First-principles data

Q: What does r2SCAN meta-GGA give for ordered ZnSnSb0.5P1.5(001) surface (C2, no. 5)?
A: The γ_surf is 0.65 J/m^2.

Task: estimate the HSE06 hybrid DFT result for Al3ErBaSiO3N4 (P63mc, no. 186) (remark: 4f levels left out).
Answer: theoretical electronic band gap 3.90 eV

Q: What does r2SCAN meta-GGA give for Ti5Cu intermetallic (Cmmm, no. 65)?
A: The bulk elastic modulus is 115 GPa.

Task: estimate the RPBE result for the (10-12) face of Zr2CoCuSn2 intermetallic (P3m1, no. 156).
Answer: E_ad of C using RPBE 1.35 eV

Q: What does r2SCAN+rVV10 give for KZr2(AsO4)3 (R-3c)?
A: The formation energy from the elements is -2.31 eV atom⁻¹.

Task: estimate the r2SCAN meta-GGA result for the (110) face of BaMgSn2 intermetallic (Pnma, no. 62) (remark: perhaps lowered by a distortion).
Answer: γ_surf 0.53 J/m^2

Q: What does r2SCAN meta-GGA give for the (311) face of FeCo4Ni8 intermetallic (C2/m, no. 12)?
A: The H adsorption energy (r2SCAN) is -0.585 eV, the E_ads of CO (r2SCAN) is -1.84 eV and the r2SCAN adsorption energy of H relative to that of CO is 1.26 eV.

Task: estimate the r2SCAN meta-GGA result for Ge2ON2(110) surface (Cmc21, no. 36).
Answer: electron affinity χ from a semilocal functional 3.88 eV and semilocal ionization energy 7.28 eV

Task: estimate the r2SCAN+rVV10 result for Sr3La(CN2)2F5 (Cm).
Answer: bulk elastic modulus 86 GPa

Q: What does r2SCAN+rVV10 give for ordered MoTe1.5Se0.5 (P3m1, no. 156)?
A: The theoretical density is 7.44 g/cc, the decomposition energy (negative if stable) is 21 meV/atom and the cohesive energy is 4.10 eV atom⁻¹.

Task: estimate the r2SCAN+rVV10 result for Er2CoSn6 intermetallic (Cmmm, no. 65).
Answer: formation energy from the elements -0.43 eV atom⁻¹

Task: estimate the r2SCAN meta-GGA result for ordered Mg0.5Cd0.25Zn0.25S(010) surface (Pmn21, no. 31).
Answer: valence band maximum below the vacuum level 6.70 eV